| Compound | Symmetry | System | Functional | Remark | Result |
|---|---|---|---|---|---|
| zinc blende CSi | - | Cu<sub>Si</sub> defect, spin magnetic moments of 2 and 1 μB in charge states -1 and -2, respectively | hybrid DFT (HSE06) | the spin is unsure; such values missed their lab check | relaxation energy in charge state -1, from the equilibrium geometry of charge state -2 0.27 eV; HR factor, q = -1, starting at the q = -2 geometry 4.7; effective phonon energy at charge -1, -1/-2 configuration coordinate 47 meV; relaxation energy in charge state -2, from the equilibrium geometry of charge state -1 0.27 eV; HR factor, q = -2, starting at the q = -1 geometry 4.7; effective phonon energy at charge -2, -1/-2 configuration coordinate 48 meV |
| bimolecular gas-phase exchange BBr<sub>3</sub> + SiCl(CH<sub>3</sub>)<sub>3</sub> → BBr<sub>2</sub>Cl + SiBr(CH<sub>3</sub>)<sub>3</sub> | - | - | ωB97X-D3(BJ) | - | r_B–Cl (new bond in product 1) 1.73 angstrom; BO_Mayer(B–Cl) of the new bond in product 1 1.36; Hirshfeld stockholder charge on the first product's boron atom 0.11 e; length of the new silicon–bromine bond in the second reaction product 2.24 angstrom; Si–Br Mayer bond order in the second product (new bond) 1.06; Hirshfeld atomic charge of Si in the second reaction product 0.37 e |
| (10-10) surface of AlN with one NH<sub>2</sub> bonded to each surface Al and one H bonded to each surface N | - | recoil ejection of NH from the surface, NH recoiling as a unit along the outward normal, bound to the surface by 3 N–Al bonds, its N initially 2.61 Å below the uppermost atom, 0.93 nm² supercell at 0 K | DFT (r2SCAN) | not checked against measurements | single-point removal energy of neutral NH with no geometry optimization 7.90 eV |
| a-InGaZnO (In:Ga:Zn = 2:3:1) | - | In atom (bonded to 5 O and 1 H; to 6 O without the defect; 2.13 Å from the defect) at an O vacancy holding one H (charge -1; as H on metal; the missing O was bonded to 2 In, 1 Ga and 1 Zn; nearest metals In at 2.1 Å, Zn at 2.1 Å, Ga at 2.3 Å, In at 2.9 Å and Ga at 3.4 Å) | DFT (r2SCAN) | not checked against measurements; a learned potential made the glass; it may ionize in a larger cell; metals trap two of the electrons, and in HSE06 such forms are almost never as stable as charge +1; without the cell's charged background, about 0.2 eV higher per unit of positive charge; with the core hole its sign may differ | In 1s XPS binding energy shift (initial-state approximation) referenced to the mean of all In sites in the defect-free film 0.15 eV; initial-state ΔBE(In 1s) vs. the same atom without the defect 0.02 eV |
| gaseous CFCl2 | - | name: dichlorofluoromethyl radical | binary-encounter-Bethe (BEB) theory on G0W0 levels//ωB97X-D3(BJ) | not checked against measurements | total ionisation cross section σ<sub>ion</sub> for 10 eV electrons 0.0314 Å²; total ionisation cross section σ<sub>ion</sub> for 12 eV electrons 0.154 Å²; total ionisation cross section σ<sub>ion</sub> for 15 eV electrons 0.905 Å²; total ionisation cross section σ<sub>ion</sub> for 20 eV electrons 2.76 Å²; total ionisation cross section σ<sub>ion</sub> for 30 eV electrons 5.71 Å²; total ionisation cross section σ<sub>ion</sub> for 50 eV electrons 8.40 Å² |
| extra H atom at an interstitial site near the amorphous Al<sub>2</sub>O<sub>3</sub>/amorphous Si<sub>3</sub>N<sub>4</sub> interface | - | site in a-Si<sub>3</sub>N<sub>4</sub> at 3.8 Å from interface no. 2, bound to 1 N in the +1 state and to 1 Si in the -1 state | HISS | one site in one model; not converged with the cell's size; its depth differs with its charge; the same calculation in HSE06 missed its lab check | thermodynamic transition level ε(+1/-1) relative to the valence band maximum of amorphous Si<sub>3</sub>N<sub>4</sub> 2.55 eV |
| Mn at the Σ3 (111)[1-10] symmetric tilt grain boundary in fcc Ir | - | one solute atom per 0.77 nm² | DFT (r2SCAN) | not checked against measurements | surface segregation energy from a substitutional site in bulk Ir, solute left at its as-cleaved site (negative if bound) -0.21 eV |
| bare wurtzite ZnO(10-10) | - | ordered monolayer of the alcohol C4H10O (R-OH → RO* + H*, R = butyl, H* on a surface anion), 2.98 molecules per nm², 1 per cell | rev-vdW-DF2 | - | number of gauche defects in the chains 0 per cell; average number of bonds to the surface 1 per molecule; O(molecule)–Zn(surface) bond length 1.94 angstrom |
| interstitial N<sub>2</sub> molecule in InGaZnO<sub>4</sub> (amorphous, 270 K/ps cooling) | - | - | HSE06 (relaxed in HSE06) | a learned potential made the glass; not checked against measurements; a lower hop is often missed; one hop doesn't show how mobile it is | standard deviation across sites next to voids of the minimum single-jump diffusion barrier of N<sub>2</sub> (q = 0) 0.97 eV |
| Ta(CH<sub>3</sub>O)<sub>5</sub>(NH)* + H* → Ta(CH<sub>3</sub>O)<sub>4</sub>(NH)* + CH<sub>3</sub>OH* on the N-terminated ε-TaN(10-11) surface | - | - | harmonic transition-state theory on optB88-vdW//rev-vdW-DF2 | the same calculation in rev-vdW-DF2 missed its lab check on barriers; a much lower path may exist; further bonds break past the saddle | log₁₀(k<sub>1</sub>/s⁻¹), forward step, per site with θ = 1 for each adsorbed reactant, T = 200 °C -10.8; log₁₀(k<sub>1</sub>/s⁻¹), forward step, per site with θ = 1 for each adsorbed reactant, T = 300 °C -6.6; log₁₀(k<sub>1</sub>/s⁻¹), forward step, per site with θ = 1 for each adsorbed reactant, T = 400 °C -3.6; log10 of the reverse rate coefficient in s⁻¹ per surface site at 300 °C, for unit coverages of the reacting species -2.0 |
| bare (111)-oriented palladium surface | - | ordered monolayer of the amine C4H11N (R-NH2 → RNH2*, R = butyl) | optB88-vdW on rev-vdW-DF2 geometries | not checked against measurements; r2SCAN+rVV10's magnetism here may be an artefact; a small difference, which magnifies errors | ΔE per added molecule (3.81 → 4.36 molecules/nm², ΔE < 0 favorable) -0.7 eV; ΔE per added molecule (4.36 → 5.09 molecules/nm², ΔE < 0 favorable) -0.9 eV |
| the reaction Al(CH3)3* → Al(CH3)2* + CH3* on Ru(0001) precovered with 9.8 O per nm² | - | 1.02 nm² cell | RPBE//rev-vdW-DF2 | any barrier to entering the layer is left out; no saddle, as the path falls straight to the products; the top lies below the separated reactants or products | apparent activation energy along the proposed path, relative to the reactant in the gas phase -0.19 eV |
| elementary step RhCl₃(ads) + H(ads) → RhCl₂(ads) + HCl(ads) on RhAl(110) (Al/Rh termination) precovered with 11.9 H atoms/nm² | - | 1.01 nm² surface supercell | harmonic transition-state theory on r²SCAN+rVV10//rev-vdW-DF2 | the same calculation in rev-vdW-DF2 missed its lab check on clean surfaces' barriers; it may split as it lands; the layer rearranges into a higher form than its reference, and a lower one may exist; may be too fast, as any rise to the separated fragments isn't counted | log₁₀(k<sub>1</sub>/s⁻¹), forward step, per site with θ = 1 for each adsorbed reactant, T = 200 °C -6.2; log₁₀(k<sub>1</sub>/s⁻¹), forward step, per site with θ = 1 for each adsorbed reactant, T = 300 °C -2.8; log₁₀(k<sub>1</sub>/s⁻¹), forward step, per site with θ = 1 for each adsorbed reactant, T = 400 °C -0.4 |
| reaction Mo(N(CH3)2)3* → Mo(N(CH3)2)2* + N(CH3)2* on Mo/Si-terminated tetragonal MoSi2(110) | - | - | r²SCAN+rVV10//rev-vdW-DF2 | this method puts whole depositions too far uphill | reaction energy with each species adsorbed separately 0.21 eV |
| reaction [Bi(C<sub>2</sub>O<sub>4</sub>)(H<sub>2</sub>O)<sub>6</sub>]⁺ ⇌ [Bi(C<sub>2</sub>O<sub>4</sub>)(OH)(H<sub>2</sub>O)<sub>3</sub>] + 2 H<sub>2</sub>O + H⁺ in aqueous solution | - | ligand, in any protonation state: oxalate | DLPNO-CCSD(T)/CBS//B3LYP-D4 plus ωB97M-V/SMD solvation with no outer waters and a literature proton hydration energy | the same calculation in ωB97M-V/SMD missed its lab check; the method's mean absolute error on like measurements is 4.4 log units | pK_a at 25 °C -1.6 |
| gas-phase dissociative ionization e⁻ + ZrCl2(NMe2) → ZrCl2 + NMe2⁺ (rearranged) + 2 e⁻ | - | - | B2GP-PLYP-D3(BJ)//ωB97X-D3(BJ) | not checked against measurements | reaction threshold energy from thermochemistry at 0 K 9.96 eV |
| NiSi2 | Fm-3m | added Si atom, having taken the site of one Ni, which it pushed off | RPBE + dilute-defect thermodynamics | not checked against measurements; the real crystal may never be dilute in its defects | effective energy of formation of the defect at low temperature, stoichiometric crystal 3.29 eV |
| single interstitial In atom in a-Ta<sub>40</sub>W<sub>35</sub>Si<sub>25</sub> | - | atom relaxed after insertion at the largest voids, unweighted mean over sites | RPBE on r²SCAN geometries | the same calculation in r2SCAN missed its lab check; a learned potential made the glass; some hops end in hardly any well; single hops understate the barrier to diffusion | lowest single-hop migration barrier 1.45 eV |
| bulk ZnTe (F-43m) in which Cu substitutes for 6.25% of the Zn (N_Cu = 1.1×10²¹ cm⁻³) | - | neutral dopants in a periodic supercell, lattice constants fixed at the undoped r2SCAN+rVV10 values, without SOC | LAK on r²SCAN geometries | the same calculation in HSE06 missed its lab check | computed Δ(E<sub>C</sub> − E<sub>V</sub>) on doping for the host-like band edges -0.153 eV |
| dehydrated amorphous SiO<sub>2</sub> with strained, exposed Si sites and 1.4 free OH/nm² | - | intact adsorbed (benzene)(1,3-cyclohexadiene)ruthenium, at a coverage of 0.69/nm² | r²SCAN on r²SCAN+rVV10 geometries | one small patch, and a learned potential made the glass; the surface is metastable, as it has a lower form | vacuum level with the adsorbate relative to that of the adsorbate-free surface -2.06 eV |
| free-standing (100) slab of tetragonal (P42/nmc) Hf<sub>0.5</sub>Zr<sub>0.5</sub>O<sub>2</sub> with 8 cation layers | - | indexed using lattice parameters 3.6, 3.6 and 5.2 Å, alternating planes of hafnium and zirconium, uptake of 1 HCl per 37 Å² cell on each face | r²SCAN on r²SCAN+rVV10 geometries | not checked against measurements; the bare film is only metastable | E<sub>ads</sub> per HCl on the clean slab (negative if exothermic) -2.620 eV |
| O interstitial at the SiO<sub>2</sub>/Si<sub>0.75</sub>Ge<sub>0.25</sub>(001) interface (Si<sub>0.75</sub>Ge<sub>0.25</sub> strained to Si) | - | d = 0.8 Å from interface 2 into Si<sub>0.75</sub>Ge<sub>0.25</sub>, q = 0: 2 Si neighbours, q = -2: 2 Si neighbours | hybrid DFT (HSE06) | one site in one model; shallow levels aren't counted | charge state stable throughout the band gap of Si<sub>0.75</sub>Ge<sub>0.25</sub> 0.00 e |
| MoO<sub>2</sub>(acac)2 adsorbed on Mo(110) precovered with 4.6 O per nm² | - | 1.75 nm² cell, acac: acetylacetonate | rev-vdW-DF2 | this method missed its lab check on clean surfaces; an adsorbed state may be short-lived | weakening of adsorption relative to the clean surface (positive if weaker) 0.48 eV |
| (001)-oriented SnF<sub>4</sub> surface | - | reaction SnBr3* + F* + SiBr4(g) → SnBr4* + SiFBr3(g) at a top Sn atom (originally bonded to 6 F), 1.65 nm² slab cell | rev-vdW-DF2//r²SCAN+rVV10 | not checked against measurements; a state may be metastable | ΔE<sub>rxn</sub> for the ligand-uptake step -0.78 eV |
| loss of H⁺ from [Ca(C<sub>2</sub>HO<sub>4</sub>)(H<sub>2</sub>O)<sub>6</sub>]⁺ to give [Ca(C<sub>2</sub>O<sub>4</sub>)(H<sub>2</sub>O)<sub>6</sub>] in water | - | ligand, in any protonation state: oxalate | ωB97M-V/C-PCM//B3LYP-D4 with no outer waters and a literature proton hydration energy | the same calculation in ωB97M-V/SMD missed its lab check | pK_a at 25 °C 4.3 |
| bare (110)-oriented tungsten surface | - | Se atom (bonded to 4 W of the surface) of reacted H2Se (split into Se (on W) and 2 × H (on W)), at a coverage of 0.88/nm² | PBEsol ΔSCF on r²SCAN+rVV10 geometries | its lab check passed, but had no case like this; its calibration, in a metal, may not carry over; other products may be lower | binding energy of the Se 3d5/2 photoemission line (zero at the Fermi level, calibrated using one measured line) 54.26 eV |
| Ge(111), with one H on each top Ge atom | - | etch step (*Ge)GeH(OH)2 + H2O(g) → *GeH + GeH(OH)3(g) (H2O breaking the last Ge-Ge back bond), 1.25 nm² cell | r²SCAN+rVV10 | not checked against measurements | energy of adsorption before reaction (negative = favourable) -0.47 eV; reaction energy from separated reactants to separated products 0.27 eV; reaction energy from separated reactants to adsorbed products 0.05 eV; desorption energy E<sub>des</sub> of the volatile product 0.23 eV |
| AlMo<sub>3</sub> | Pm-3n | Ag<sub>Al</sub> defect | DFT (r2SCAN) | not checked against measurements | solution energy of Ag relative to bulk Ag and bulk Al 2.63 eV |
| W on Ga's site with added H near the interface of amorphous Al2O3 on β-Ga2O3(-201) | - | site 2.3 Å deep in the β-Ga<sub>2</sub>O<sub>3</sub> layer from interface 1 | DFT (r2SCAN) | one site in one model; the passivant doesn't stay bonded at the defect; its depth differs with its charge; not checked against measurements | binding energy (positive if bound) relative to interstitial H 4.3 Å into the β-Ga2O3 (Fermi level at the VBM of β-Ga2O3) -0.01 eV; binding energy (positive if bound) relative to interstitial H 4.3 Å into the β-Ga2O3 (Fermi level at mid-gap of β-Ga2O3) -0.01 eV; binding energy (positive if bound) relative to interstitial H 4.3 Å into the β-Ga2O3 (Fermi level at the CBM of β-Ga2O3) 0.17 eV |
| a-InGaZnO (In:Ga:Zn = 4:1:1) | - | In atom (with a share of the trapped electrons; neighbours O at 2.15, 2.16, 2.21, 2.21 and 2.32 Å; nearest metal In at 2.96 Å; 2.12 Å from the defect) at an O vacancy (charge 0; the missing O was bonded to 4 In; nearest metals In at 1.8 Å, In at 2.1 Å, In at 2.2 Å, In at 2.8 Å and In at 3.5 Å) | HSE06 on r²SCAN geometries | such values missed their lab check, which had only other elements; a learned potential made the glass; includes a lasting rearrangement of the glass | ¹¹⁵In quadrupolar coupling constant C_Q -216 MHz; quadrupolar asymmetry parameter η<sub>Q</sub> 0.27 |
| AlNb<sub>3</sub> | Pm-3n | suspended 0.86 nm diameter [110]-oriented nanowire, 24-atom Al<sub>6</sub>Nb<sub>18</sub> repeat unit, axial transport at 300 K | RPBE on rescaled r²SCAN geometries | not checked against measurements; functionals differ widely on its moments | ballistic conductance 1.27 G₀; ballistic electrical conductance divided by cross-section area 0.169 ×10¹⁵ S/m²; ballistic conductance per area normalized to the bulk value 0.171; CRTA conductivity divided by the bulk value at identical τ 0.0519; relative contribution of the majority spin channel to the total ballistic conductance 43 % |
| HF* dissociation to F* and H* on the Al-terminated Ni<sub>2</sub>Al<sub>3</sub>(10-11) surface | - | - | optB88-vdW//rev-vdW-DF2 | not checked against measurements | reaction energy with each species adsorbed separately -2.31 eV |